Computed values

formula, theory, remark, result
a-As₁₉Te₄₈.₆Se₃₂.₄, a learned potential, -, density (d) 5.066 g/cm³; atomic number density ρ0 29.96 atoms/nm³; mean coordination number 2.304
amorphous Zn52Sn29Ga19 oxide, r2SCAN with HSE06's shift, a learned potential made the glass, n at 633 nm 2.028
a-Si₀.₇₉Ba₀.₂₁O₀.₆₃₂N₀.₇₇₂, r2SCAN with HSE06's shift, a learned potential made the glass, theoretical Tauc optical gap 4.74 eV; n at 633 nm 1.824
amorphous 52.4In₂O₃-29ZnO-8.9Ga₂O₃-9.7SiO₂ (mol%), r2SCAN with HSE06's shift, a learned potential made the glass, n at 633 nm 2.073
amorphous Sn71In20Ga9 oxide, r²SCAN, a learned potential made the glass, static relative permittivity 15.5
amorphous 93ZrO₂-7TiO₂ (mol%), r²SCAN, a learned potential made the glass, static relative permittivity 25.7
amorphous Si74Mg18B8 oxynitride with 15% N, r²SCAN, a learned potential made the glass, static relative permittivity 5.89
a-Ge₃₈S₆₂, r2SCAN+rVV10, a learned potential made the glass, mass per unit volume 3.001 g/cm³; modulus of elasticity 22.5 GPa; mean coordination number 2.73; mean bond length ⟨d⟩ 2.255 Å; per-atom formation energy -0.266 eV atom⁻¹
amorphous 88.9SnO₂-11.1Al₂O₃ (mol%), r2SCAN+rVV10, a learned potential made the glass, mass per unit volume 6.089 g/cm³; modulus of elasticity 131 GPa; mean number of nearest neighbours around a cation 5.70; mean bond length ⟨d⟩ 2.027 Å; per-atom formation energy -1.99 eV atom⁻¹
a-La₀.₅₉Si₀.₃₆Al₀.₀₅O₁.₂₀₁N₀.₃₁₉, r2SCAN with HSE06's shift, a learned potential made the glass, theoretical Tauc optical gap 4.26 eV; n at 633 nm 1.992
amorphous 90SiO₂-10MgO (mol%), r²SCAN, a learned potential made the glass, ΔE_form -2.891 eV atom⁻¹
a-Sb₄₂Ge₂₃Te₃₅, r2SCAN+rVV10, a learned potential made the glass, mass per unit volume 5.827 g/cm³; modulus of elasticity 28.9 GPa; mean coordination number 3.00; mean bond length ⟨d⟩ 2.789 Å; per-atom formation energy 0.0811 eV atom⁻¹